Q: What does DFT-r2SCAN give for Ca3Si2N2 [P21/m, no. 11]?
A: The ε_1 at 633 nm is 8.8 and the imaginary part of the dielectric function at 633 nm is 3.4.

Task: estimate the r2SCAN+U shifted to the HSE06 gap result for CaFeV(P2O7)2 [P1, no. 1].
Answer: theoretical absorption onset relative to the band gap 0.71 eV, photon energy at which the direct absorption coefficient reaches 10 μm⁻¹ 3.87 eV, coefficient of direct absorption for 589 nm light 1.7 per μm and ideal solar cell efficiency for a 0.5 μm thick absorber with direct absorption only 9.5 %

Q: What does r2SCAN+rVV10 shifted to the HSE06 gap give for Bi3AsS6 [P21/m]?
A: The refractive index n for 589 nm light polarised at 4° to the c axis is 3.59, the refractive index at 589 nm nearly parallel to a* is 3.97 and the refractive index n_b at 589 nm is 4.36.

Q: What does DFT-r2SCAN give for Zr2Rh2Cu2InAl [P-4m2]?
A: The ΔE_f is -0.59 eV/atom.

Q: What does DFT-r2SCAN give for Sc4GaO [Cmcm]?
A: The unscreened Drude plasma frequency ħω_p is 2.35 eV, the smallest principal Drude plasma energy ħω_p is 1.85 eV, the position of the lowest plasmon resonance is 9.27 eV, the solar absorptance of an opaque sample is 49 %, the VLT (10 nm film) is 27 % and the spectral width of the hyperbolic regime is 0.00 eV.

Task: estimate the DFT-r2SCAN result for ThCu5Sn [Pnma, no. 62].
Answer: 6d orbital population per Th atom (occupied states) 3.2, E_F-referenced center of mass of the occupied Th 6d partial DOS -3.19 eV, 5f orbital population per Th atom (occupied states) 0.6, E_F-referenced center of mass of the occupied Th 5f partial DOS -2.28 eV, 3d orbital population per Cu atom (occupied states) 9.7 and E_F-referenced center of mass of the occupied Cu 3d partial DOS -3.38 eV

Q: What does DFT-r2SCAN give for HfRhPtCu [Pmmm, no. 47] (remark: metallic, and in good metals electrons carry most of the heat)?
A: The K/G is 2.26, the longitudinal acoustic velocity is 4.76 km/s, the shear wave velocity is 2.51 km/s, the mean sound speed is 2.81 km/s, the θ_D is 339 K and the κ_ph,min is 0.90 W/(m K).

Task: estimate the r2SCAN shifted to the HSE06 gap result for K3Ac(BO3)2 [P-3m1, no. 164].
Answer: index of refraction at 589 nm for light polarized perpendicular to the c-axis 1.65 and index of refraction for c-polarized light (589 nm) 1.62